When Mo [Im-3m] (biaxial tension, εxx = εyy, σzz = 0, z ⊥ (100)) is calculated with r²SCAN, the length of the most stretched Mo–Mo bond at 8.5% biaxial strain is 3.420 Å, the length of the most stretched Mo–Mo bond at 9% biaxial strain is 3.435 Å, the length of the most stretched Mo–Mo bond at 9.5% biaxial strain is 3.451 Å and the length of the most stretched Mo–Mo bond at 10% biaxial strain is 3.467 Å.